1. magnesium selenide [R3m], +1.6% uniaxial strain along [1-100]: PET-MAD-S 1.6+D3(BJ) (machine-learned potential) strain energy 0.940 meV per atom, tension-positive uniaxial stress 0.756 GPa
2. InGaTe [P3m1], +1% uniaxial strain along [0001]: HSE06 hybrid DFT density of states N(E) averaged over approximately EF ± 0.2 eV 0.241 states/eV per atom, Fermi-surface average of vF 7.622 10⁵ m/s, strain energy 0.146 meV per atom, tension-positive uniaxial stress 0.091 GPa
3. Ta2PtPd [Cmmm], +1% biaxial strain in the (001) plane: HSE06 hybrid DFT (remark: without LO-TO splitting) highest-frequency Γ mode without LO–TO splitting 198 cm⁻¹
4. ordered Mg₀.₅Hg₀.₅O [R-3m]: DFT-LDA volume 12.8 Å3/atom
5. Ni2GeSi [Pmc21]: MACE-MPA-0 (machine-learned potential) volume 12.9 Å3/atom
6. SrCaSb₂O₄Cl₂ [Amm2]: MACE-MPA-0+D3(BJ) (machine-learned potential) lowest zone-center optical phonon frequency (negative if imaginary) 72.86 cm⁻¹
7. ZnTe [P6422], +2.4% biaxial strain in the (11-20) plane: r2SCAN meta-GGA lowest zone-center optical phonon frequency (negative if imaginary) 51.51 cm⁻¹
8. zirconium monosulfide [P4/nmm], +2% biaxial strain in the (001) plane: LDA (VWN) calculated E_gap 0.00 eV [expt.: unstrained ZrS (NaCl type, Fm-3m): band gap = 0 eV (a metal, no gap)]